First-principles data

Calculations on CH2CHO* dissociation to CH2CH* + O* at the (110) surface of molybdenum with optB88-vdW//rev-vdW-DF2 (remark: not checked against measurements) yield a reaction energy with each species adsorbed separately of -1.63 eV.

Calculations on Si–O scission in Si(OH)3-OH(aq) by F⁻(aq) (3 additional explicit water molecules, 1 M etchant, associative mechanism) with r2SCAN-D4/SMD//B3LYP-D4 (remark: this method missed its lab check; the change with temperature is unreliable) yield a log10 of the Eyring rate constant per bond (s⁻¹) at 80 °C and 1 M etchant of 1.9.

With r2SCAN-D4//ωB97X-D3(BJ), we obtain for the gas-phase silylation Pt(acac)2 + SiH4 → Pt(SiH3)(acac) + Hacac (Hacac: acetylacetone (enol), acac: acetylacetonate) (remark: not checked against measurements; a species has a lower, rearranged form) a 298 K reaction enthalpy of 110.5 kJ/mol.

Calculations on Rh6 adsorbed on single-layer 1T-SnS2 (lowest-energy structure found, unreacted with the surface) with HSE06+D3(BJ)//r2SCAN+rVV10 (remark: the same calculation in r2SCAN+rVV10 missed its lab check; a larger cell may hold a lower, longer shape; rests on an intact structure that is metastable against reacting with the surface) yield an average adatom–adatom binding energy per atom of the cluster, isolated-adatom reference (positive = attractive) of -0.39 eV, a binding energy per atom relative to free atoms (positive = bound) of 3.86 eV and a fragmentation energy into adsorbed clusters of 4 and 2 atoms of 1.28 eV.

With r2SCAN+rVV10, we obtain for a shorted capacitor of tetragonal (P4mm) BaTiO3 (001) between SrO-ended SrMoO3(001) electrodes (17 cation planes thick, ending in TiO2, cubic perovskite SrMoO3 strained to fit the film, abrupt single-domain model, planes counted from the interface that the polarization points away from) (remark: not checked against measurements) a Bader charge averaged over the cations in cation plane 1 of 2.29 e, a Bader charge averaged over the cations in cation plane 2 of 1.56 e, a Bader charge averaged over the cations in cation plane 3 of 2.30 e, a Bader charge averaged over the cations in cation plane 4 of 1.56 e, a Bader charge averaged over the cations in cation plane 5 of 2.30 e and a Bader charge averaged over the cations in cation plane 6 of 1.56 e.

With RPBE//r2SCAN+rVV10, we obtain for a full inhibitor layer of pivalic acid (bound by tBuCOOH → C5H9O2* + ½ H2) on clean Ru(0001) surface (surface cell area 1.57 nm², 3.8 molecules nm⁻²) (remark: r2SCAN+rVV10 missed its lab check on layers' densities and losses) a mean ΔE_rxn per molecule of 0.36 eV and a ΔE_r of re-attaching the weakest-held molecule of 1.53 eV.

Calculations on gaseous MoO2Br (name: bromodioxomolybdenum) with r2SCAN-D4//ωB97X-D3(BJ) (remark: not checked against measurements; a ground state's spin is unsure) yield an adiabatic electron affinity (EA_a) of 2.40 eV and a vertical detachment energy (VDE) of the anion of 2.69 eV.

With r2SCAN+rVV10, we obtain for an anti-aligned PtSe2 bilayer with a lateral offset midway between those of AbC AcB and AbC BaC stacking (sites labeled bottom to top, uppercase for anions, external vertical electric field D/ε0, upward taken as positive, frozen geometry) (remark: not checked against measurements) an energy relative to AbC AcB stacking in an applied field of -2 V/nm of 23.95 meV per unit cell, an energy relative to AbC AcB stacking in an applied field of -1 V/nm of 24.54 meV per unit cell, an energy relative to AbC AcB stacking in an applied field of -0.4 V/nm of 24.87 meV per unit cell, an energy relative to AbC AcB stacking in an applied field of 0 V/nm of 25.08 meV per unit cell, an energy relative to AbC AcB stacking in an applied field of 0.4 V/nm of 25.29 meV per unit cell and an energy relative to AbC AcB stacking in an applied field of 1 V/nm of 25.59 meV per unit cell.